Simulation summary

amorphous In-Ga oxide (In:Ga = 3:1), O atom (bonded to 4 In at 2.08 to 2.29 Å), defect-free, quenched sample 1 | r²SCAN with semicore states (remark: such values missed their lab check; a learned potential made the glass) | quadrupole coupling C_Q of ¹⁷O 2.16 MHz
Ga$_{2}$O$_{3}$ (amorphous), O atom (bonded to 3 Ga at 1.83 to 2.11 Å), quenched structure 4, no defects | HSE06 on r²SCAN geometries (remark: such values missed their lab check; a learned potential made the glass) | quadrupole coupling C_Q of ¹⁷O 5.41 MHz
amorphous In-Ga-Zn-O (In:Ga:Zn = 3:1:1), O atom (bonded to 3 In and 1 Ga; 3.31 Å from the defect) at an O vacancy (charge +2; the missing O was bonded to 2 In, 1 Ga and 1 Zn; nearest metals Zn at 2.1 Å, In at 2.4 Å, Ga at 2.5 Å, In at 2.7 Å and Zn at 3.3 Å) | LAK on r²SCAN geometries (remark: such values missed their lab check; a learned potential made the glass; includes a lasting rearrangement of the glass) | quadrupole coupling C_Q of ¹⁷O -1.02 MHz
a-InGaZnO$_{4}$ obtained at a quenching rate of 3 K ps⁻¹, O atom (of a hydroxyl; neighbours Zn at 1.97 Å (which has 4 O), Zn at 2.05 Å (4 O), In at 2.22 Å (5 O); H at 0.984 Å; 0.98 Å from the defect) at an O vacancy holding two H (charge +2; as one H on metal and a hydroxyl; the missing O was bonded to 3 Ga; nearest metals Ga at 1.6 Å, Ga at 2.1 Å, Ga at 2.7 Å, Ga at 2.9 Å and In at 3.4 Å) | HSE06 on r²SCAN geometries (remark: such values missed their lab check; a learned potential made the glass; includes a lasting rearrangement of the glass) | quadrupole coupling C_Q of ¹⁷O -4.76 MHz | field-gradient asymmetry η 0.23